{"formula": "InGaZnO4 in the amorphous state", "case": "Ga atom (neighbours O at 1.83, 1.85 and 1.90 Å; H at 1.58 Å; nearest metal Ga at 3.09 Å; 1.58 Å from the defect) at an O vacancy holding one H (charge +1; as H on metal; the missing O was bonded to 1 In and 3 Ga; nearest metals Ga at 2.0 Å, Ga at 2.3 Å, Ga at 2.4 Å, In at 2.5 Å and Ga at 3.7 Å)", "xc": "HSE06 ΔSCF on r2SCAN geometries", "remark": "not checked against measurements; a learned potential made the glass; without the cell's charged background, about 0.2 eV higher per unit of positive charge", "ΔBE(Ga 2p) relative to the Ga mean in the defect-free film [eV]": -0.06}
{"formula": "a-InGaZnO (In:Ga:Zn = 3:1:1)", "case": "Ga atom (neighbours O at 1.84, 1.88 and 1.89 Å; H at 1.59 Å; nearest metal Ga at 2.88 Å; 1.59 Å from the defect) at an O vacancy holding one H (charge -1; as H on metal; the missing O was bonded to 2 In and 1 Ga; nearest metals Ga at 1.9 Å, In at 2.2 Å, In at 2.5 Å, In at 3.5 Å and In at 3.7 Å)", "xc": "LAK ΔSCF on r2SCAN geometries", "remark": "not checked against measurements; a learned potential made the glass; it may ionize in a larger cell; metals trap two of the electrons, and in HSE06 such forms are almost never as stable as charge +1; without the cell's charged background, about 0.2 eV higher per unit of positive charge", "ΔBE(Ga 2p) relative to the Ga mean in the defect-free film [eV]": 0.05}
{"formula": "a-InGaZnO (In:Ga:Zn = 1:3:2)", "case": "Ga atom (neighbours O at 1.86, 1.89, 1.95 and 2.11 Å; H at 1.70 Å; nearest metal Zn at 2.87 Å; 1.7 Å from the defect) at an O vacancy holding one H (charge -1; as H on metal; the missing O was bonded to 3 Ga and 1 Zn; nearest metals Ga at 2.0 Å, Ga at 2.2 Å, Ga at 2.4 Å, Zn at 2.4 Å and Ga at 3.0 Å)", "xc": "LAK ΔSCF on r2SCAN geometries", "remark": "not checked against measurements; a learned potential made the glass; it may ionize in a larger cell; metals trap two of the electrons, and in HSE06 such forms are almost never as stable as charge +1; includes a lasting rearrangement of the glass; without the cell's charged background, about 0.2 eV higher per unit of positive charge", "ΔBE(Ga 2p) relative to the Ga mean in the defect-free film [eV]": -0.06}
{"formula": "β-Ga2O3", "case": "V_O–Mg_Ga center, charge -1, on the O site with 3 Ga at 1.84 to 1.94 Å and the Ga site with 6 O at 1.94 to 2.07 Å, atom: Ga with 3 O at 1.88 to 1.94 Å and 1 Ga at 2.50 Å, 1.6 Å from the defect", "xc": "r2SCAN ΔSCF", "remark": "such values missed their lab check, which had only other elements", "ΔEB(Ga 2p) relative to the same site in the perfect lattice [eV]": -0.67, "Ga 2p core-level binding energy shift relative to the average over Ga sites in the perfect crystal [eV]": -0.62, "Ga 2p initial-state CLS vs. the equivalent site in defect-free bulk [eV]": -0.22, "screening contribution to the Ga 2p binding-energy shift with respect to the corresponding site in the pristine crystal [eV]": -0.45}
{"formula": "amorphous InGaZnO4 capped with amorphous Al2O3", "case": "Ga atom (bonded to 4 O at 1.81 to 1.90 Å; 4.0 Å into the amorphous InGaZnO4 from the interface) in a stack", "xc": "PBEsol ΔSCF on HSE06 geometries", "remark": "atoms' shifts narrowly missed their lab check; one small model of the interface", "Ga 2p binding energy shift relative to the average inside the amorphous InGaZnO4 [eV]": 0.18, "Ga 2p binding-energy shift in the initial-state approximation, referenced to the mean line inside the amorphous InGaZnO4 layer [eV]": 0.18, "total minus initial-state Ga 2p core-level shift (both relative to the mean line inside the amorphous InGaZnO4) [eV]": 0.00}
{"formula": "a-InGaZnO (In:Ga:Zn = 2:1:1)", "case": "Ga atom (neighbours O at 1.82, 1.88 and 1.88 Å; H at 1.64 Å; nearest metal Zn at 3.06 Å; 1.64 Å from the defect) at an O vacancy holding one H (charge +1; as H on metal; the missing O was bonded to 1 In, 1 Ga and 1 Zn; nearest metals Ga at 1.7 Å, Zn at 2.1 Å, In at 2.1 Å, In at 3.6 Å and In at 3.8 Å)", "xc": "r2SCAN ΔSCF", "remark": "not checked against measurements; a learned potential made the glass; without the cell's charged background, about 0.2 eV higher per unit of positive charge", "ΔBE(Ga 2p) relative to the Ga mean in the defect-free film [eV]": 0.19}
{"formula": "amorphous In-Ga-Zn oxide (In:Ga:Zn = 1:2:1)", "case": "Ga atom (with a share of the trapped electrons; neighbours O at 1.84, 1.86 and 1.91 Å; nearest metal Zn at 2.57 Å; 1.65 Å from the defect) at an O vacancy (charge 0; the missing O was bonded to 2 Ga and 1 Zn; nearest metals Zn at 1.6 Å, Ga at 1.6 Å, Ga at 1.6 Å, Ga at 3.1 Å and Ga at 3.3 Å)", "xc": "r2SCAN ΔSCF", "remark": "not checked against measurements; a learned potential made the glass", "ΔBE(Ga 2p) relative to the Ga mean in the defect-free film [eV]": -0.07}
{"formula": "gallium zinc oxide (amorphous, 2 Ga per 1 Zn)", "case": "Ga atom (with a share of the trapped electrons; neighbours O at 1.87, 1.89 and 1.97 Å; nearest metal Ga at 2.38 Å; 3.97 Å from the defect) at interstitial H (charge -1; as a hydroxyl; nearest metals Ga at 2.4 Å, Ga at 2.4 Å, Ga at 2.5 Å, Ga at 2.5 Å and Ga at 2.6 Å)", "xc": "HSE06 ΔSCF on r2SCAN geometries", "remark": "not checked against measurements; a learned potential made the glass; metals trap two of the electrons, and in HSE06 such forms are almost never as stable as charge +1; without the cell's charged background, about 0.2 eV higher per unit of positive charge", "ΔBE(Ga 2p) relative to the Ga mean in the defect-free film [eV]": -0.46}
{"formula": "gallium zinc oxide (amorphous, 5 Ga per 1 Zn)", "case": "Ga atom (with a share of the trapped electrons; neighbours O at 1.91, 1.96 and 1.99 Å; nearest metal Ga at 2.80 Å; 1.75 Å from the defect) at an O vacancy (charge 0; the missing O was bonded to 2 Ga and 2 Zn; nearest metals Ga at 1.5 Å, Ga at 1.7 Å, Zn at 2.5 Å, Zn at 2.6 Å and Ga at 3.3 Å)", "xc": "LAK ΔSCF on r2SCAN geometries", "remark": "not checked against measurements; a learned potential made the glass", "ΔBE(Ga 2p) relative to the Ga mean in the defect-free film [eV]": 0.10}
{"formula": "a-InGaZnO (In:Ga:Zn = 4:2:3)", "case": "Ga atom (neighbours O at 1.82, 1.84 and 1.96 Å; H at 1.59 Å; nearest metal In at 3.20 Å; 1.59 Å from the defect) at an O vacancy holding two H (charge +2; as one H on metal and a hydroxyl; the missing O was bonded to 2 In and 2 Ga; nearest metals Ga at 1.8 Å, Ga at 2.2 Å, In at 2.4 Å, In at 2.5 Å and Zn at 3.5 Å)", "xc": "r2SCAN ΔSCF", "remark": "not checked against measurements; a learned potential made the glass; without the cell's charged background, about 0.2 eV higher per unit of positive charge", "ΔBE(Ga 2p) relative to the Ga mean in the defect-free film [eV]": 0.59}
{"formula": "wurtzite GaN", "sg": "P63mc", "case": "Al on Ga's site, charge 0, atom: Ga with 4 N at 1.95 Å, 3.2 Å from the defect", "xc": "PBEsol ΔSCF on r2SCAN geometries", "remark": "such values missed their lab check, which had only other elements", "ΔBE(Ga 2p) vs. defect-free bulk [eV]": 0.02}
{"formula": "amorphous In-Ga oxide (In:Ga = 1:5)", "case": "Ga atom (neighbours O at 1.89, 1.92, 2.01 and 2.08 Å; H at 1.53 Å; nearest metal Ga at 2.77 Å; 1.53 Å from the defect) at an O vacancy holding two H (charge 0; as two H on metals; the missing O was bonded to 3 Ga; nearest metals Ga at 2.0 Å, Ga at 2.0 Å, Ga at 2.5 Å, Ga at 3.2 Å and Ga at 3.6 Å)", "xc": "LAK ΔSCF on r2SCAN geometries", "remark": "not checked against measurements; a learned potential made the glass", "ΔBE(Ga 2p) relative to the Ga mean in the defect-free film [eV]": -0.64}
{"formula": "gallium zinc oxide (amorphous, 1 Ga per 2 Zn)", "case": "Ga atom (neighbours O at 1.86, 1.99, 1.99 and 2.17 Å; H at 1.63 Å; nearest metal Zn at 2.91 Å; 1.63 Å from the defect) at interstitial H (charge -1; as H on metal; nearest metals Ga at 1.6 Å, Zn at 1.8 Å, Zn at 2.8 Å, Ga at 2.9 Å and Ga at 2.9 Å)", "xc": "HSE06 ΔSCF on r2SCAN geometries", "remark": "not checked against measurements; a learned potential made the glass; usually not the lowest form at this charge; without the cell's charged background, about 0.2 eV higher per unit of positive charge", "ΔBE(Ga 2p) relative to the Ga mean in the defect-free film [eV]": -0.01}
{"formula": "a-InGaZnO (In:Ga:Zn = 1:1:4)", "case": "Ga atom (neighbours O at 1.87, 1.92, 1.94, 1.95 and 2.02 Å; nearest metal Zn at 2.99 Å; 2.47 Å from the defect) at interstitial H (charge +1; as a hydroxyl; nearest metals Ga at 2.5 Å, Zn at 2.5 Å, Zn at 2.6 Å, Zn at 2.7 Å and In at 2.8 Å)", "xc": "r2SCAN ΔSCF", "remark": "not checked against measurements; a learned potential made the glass; without the cell's charged background, about 0.2 eV higher per unit of positive charge", "ΔBE(Ga 2p) relative to the Ga mean in the defect-free film [eV]": 0.20}
{"formula": "Al2O3 on cation-terminated In0.5Ga0.5As(001)", "case": "Ga atom (bonded to 3 As at 2.37 to 2.42 Å; 3.3 Å from the defect's centre; 3.9 Å into the In0.5Ga0.5As from the interface) at an As vacancy (charge +3; 1.9 Å into the In0.5Ga0.5As from the interface) in a stack", "xc": "r2SCAN ΔSCF on HSE06 geometries", "remark": "atoms' shifts narrowly missed their lab check; one small model of the interface; the alloy is an ordered stand-in; includes a wider rearrangement of the stack; a bond of the stack has broken", "Ga 2p core-level shift (CLS) referenced to the same atom in the defect-free cell [eV]": 0.88}
{"formula": "a-InGaZnO (In:Ga:Zn = 3:1:2)", "case": "Ga atom (neighbours O at 1.82, 1.85 and 1.88 Å; H at 1.59 Å; nearest metal Ga at 2.93 Å; 1.59 Å from the defect) at an O vacancy holding one H (charge +1; as H on metal; the missing O was bonded to 1 In, 1 Ga and 2 Zn; nearest metals Ga at 1.7 Å, In at 2.2 Å, Zn at 2.9 Å, Zn at 3.0 Å and Zn at 3.0 Å)", "xc": "HSE06 ΔSCF on r2SCAN geometries", "remark": "not checked against measurements; a learned potential made the glass; includes a lasting rearrangement of the glass; without the cell's charged background, about 0.2 eV higher per unit of positive charge", "ΔBE(Ga 2p) relative to the Ga mean in the defect-free film [eV]": 0.31}
{"formula": "CuAu-I ordered InGaAs2", "sg": "P-4m2", "case": "C on As's site, In and Ga in alternate (001) planes (the real alloy is mostly random), charge -1, atom: Ga with 1 C at 2.03 Å and 3 As at 2.54 to 2.57 Å, 2.0 Å from the defect", "xc": "PBEsol ΔSCF on r2SCAN geometries", "remark": "such values missed their lab check, which had only other elements; one k-point can split like atoms by about 0.3 eV", "ΔBE(Ga 2p) vs. defect-free bulk [eV]": -0.33}
{"formula": "a-InGaZnO (In:Ga:Zn = 1:3:6)", "case": "Ga atom (neighbours O at 1.80, 1.81 and 1.87 Å; H at 1.65 Å; nearest metal Zn at 2.64 Å; 1.65 Å from the defect) at an O vacancy holding one H (charge +1; as H on metal; the missing O was bonded to 2 Ga and 2 Zn; nearest metals Ga at 1.9 Å, Zn at 2.1 Å, Zn at 2.5 Å, Ga at 3.0 Å and Zn at 3.1 Å)", "xc": "LAK ΔSCF on r2SCAN geometries", "remark": "not checked against measurements; a learned potential made the glass; without the cell's charged background, about 0.2 eV higher per unit of positive charge", "ΔBE(Ga 2p) relative to the Ga mean in the defect-free film [eV]": -0.20}
{"formula": "gallium zinc oxide (amorphous, 1 Ga per 1 Zn)", "case": "Ga atom (neighbours O at 1.88, 1.91, 1.93, 2.01 and 2.02 Å; nearest metal Ga at 3.13 Å), undefected host, quenched structure no. 2", "xc": "LAK ΔSCF on r2SCAN geometries", "remark": "not checked against measurements; a learned potential made the glass", "ΔBE(Ga 2p) relative to the Ga mean in the defect-free film [eV]": -0.12}
{"formula": "GaN/SiO2 heterostructure formed on the polar surfaces of GaN", "case": "Ga atom (bonded to 3 N at 1.87 to 1.89 Å; 0.0 Å from the defect's centre; 1.1 Å into the GaN from the interface at the Ga face (0001) of GaN) at a Ga dangling bond (backed by three N) (charge +1; 1.1 Å into the GaN from the interface at the Ga face (0001) of GaN) in a stack", "xc": "PBEsol ΔSCF on HSE06 geometries", "remark": "atoms' shifts narrowly missed their lab check; one small model of the interface", "Ga 2p core-level shift (CLS) referenced to the same atom in the defect-free cell [eV]": 1.69, "initial-state contribution to the Ga 2p core-level shift relative to the same atom without the defect [eV]": 1.71, "Ga 2p chemical shift due to final-state effects, relative to the same atom in the defect-free system [eV]": -0.02}
{"formula": "a-InGaZnO (In:Ga:Zn = 2:3:1)", "case": "Ga atom (with a share of the trapped electrons; neighbours O at 1.88, 1.98 and 2.01 Å; nearest metal In at 2.75 Å; 2.5 Å from the defect) at interstitial H (charge -1; as a hydroxyl; nearest metals Ga at 2.5 Å, Ga at 2.7 Å, In at 2.8 Å, In at 3.0 Å and Ga at 3.2 Å)", "xc": "HSE06 ΔSCF on r2SCAN geometries", "remark": "not checked against measurements; a learned potential made the glass; it may ionize in a larger cell; metals trap two of the electrons, and in HSE06 such forms are almost never as stable as charge +1; without the cell's charged background, about 0.2 eV higher per unit of positive charge", "ΔBE(Ga 2p) relative to the Ga mean in the defect-free film [eV]": -0.74}
{"formula": "amorphous In-Ga oxide (In:Ga = 1:1)", "case": "metal with a share of the trapped electrons at interstitial H (charge -1; with two electrons trapped on metals)", "xc": "r2SCAN ΔSCF", "remark": "not checked against measurements; a learned potential made the glass; without the cell's charged background, about 0.2 eV higher per unit of positive charge; some sites may ionize in a larger cell; most sites include a lasting rearrangement of the glass; most sites are probably less stable than at charge +1", "ΔEB(Ga 2p) relative to the Ga average in the defect-free film (mean of 6 sites where the atom is Ga) [eV]": -0.62, "lowest Ga 2p binding energy shift among 6 Ga sites with respect to the Ga average in the defect-free film [eV]": -1.21, "highest Ga 2p core-level shift among 6 Ga sites, relative to the mean Ga 2p binding energy of the defect-free film [eV]": -0.32}
{"formula": "As1 Ga1", "case": "O_As–As_Ga center, charge +1, atom: Ga with 1 O at 2.00 Å and 3 As at 2.44 to 2.51 Å, 2.0 Å from the defect", "xc": "HSE06 ΔSCF on r2SCAN geometries", "remark": "such values missed their lab check, which had only other elements; one k-point can split like atoms by about 0.3 eV", "ΔBE(Ga 2p) vs. defect-free bulk [eV]": 0.60}
{"formula": "a-InGaZnO (In:Ga:Zn = 1:1:2)", "case": "Ga atom (neighbours O at 1.83, 1.88 and 1.89 Å; H at 1.55 Å; nearest metal In at 2.89 Å; 1.55 Å from the defect) at an O vacancy holding one H (charge -1; as H on metal; the missing O was bonded to 2 Ga and 1 Zn; nearest metals Ga at 1.6 Å, Zn at 2.0 Å, In at 3.0 Å, Zn at 3.2 Å and Zn at 3.4 Å)", "xc": "LAK ΔSCF on r2SCAN geometries", "remark": "not checked against measurements; a learned potential made the glass; it may ionize in a larger cell; metals trap two of the electrons, and in HSE06 such forms are almost never as stable as charge +1; includes a lasting rearrangement of the glass; without the cell's charged background, about 0.2 eV higher per unit of positive charge", "ΔBE(Ga 2p) relative to the Ga mean in the defect-free film [eV]": -0.29}
{"formula": "epitaxial In0.5Ga0.5P constrained to the in-plane lattice of its GaAs(001) substrate", "case": "Ga atom (bonded to 4 P at 2.38 to 2.39 Å; 2.1 Å into the In0.5Ga0.5P from the interface) in a stack", "xc": "r2SCAN ΔSCF on HSE06 geometries", "remark": "atoms' shifts narrowly missed their lab check; one small model of the interface; the alloy is an ordered stand-in; includes this model's interface dipole", "core-level shift (CLS) of Ga 2p from its mean binding energy at interior sites of the GaAs [eV]": 0.12}
{"formula": "alpha-Al2O3", "sg": "R-3c", "case": "Ga on Al's site next to N on O's site, charge -1, atom: Ga with 1 N at 1.83 Å and 5 O at 1.92 to 2.13 Å, part of the defect", "xc": "r2SCAN ΔSCF", "remark": "such values missed their lab check, which had only other elements", "Ga 2p core-level binding energy shift relative to substitutional Ga on the Al site in charge state 0 [eV]": -1.06, "initial-state contribution to the Ga 2p core-level shift relative to substitutional Ga on the Al site in charge state 0 [eV]": -0.90, "core-hole screening contribution to the Ga 2p binding-energy shift with respect to substitutional Ga_Al with charge 0 [eV]": -0.16}